tetragonal Ca2Ir4Ge3Sb (P-4m2, No. 115)
functional: r²SCAN
optical absorption per unit volume of a small spherical particle in water between 400 and 700 nm: 21 μm²/μm³
optical absorption per unit volume of a small spherical particle in water between 700 and 1350 nm: 5.5 μm²/μm³

tetragonal Ti4MnBe3 intermetallic (P4/mmm, No. 123)
functional: r²SCAN
optical absorption per unit volume of a small spherical particle in water between 400 and 700 nm: 9.1 μm²/μm³
optical absorption per unit volume of a small spherical particle in water between 700 and 1350 nm: 4.0 μm²/μm³

La2Pd9Al16 (Immm)
functional: r²SCAN
optical absorption per unit volume of a small spherical particle in water between 400 and 700 nm: 18 μm²/μm³
optical absorption per unit volume of a small spherical particle in water between 700 and 1350 nm: 5.4 μm²/μm³

tetragonal YNiRhGa2 intermetallic (P4/nmm, No. 129)
functional: r²SCAN
optical absorption per unit volume of a small spherical particle in water between 400 and 700 nm: 20 μm²/μm³
optical absorption per unit volume of a small spherical particle in water between 700 and 1350 nm: 5.5 μm²/μm³